Calculations on trigonal GeAs4S7 (space group P-3m1) (same cell size and shape as GeSb4S7) with HSEsol yield a calculated band gap of 0.44 eV. Calculations on orthorhombic LiMnN (space group Pmn2_1) with AM05+SOC yield a calculated band gap of 0.00 eV.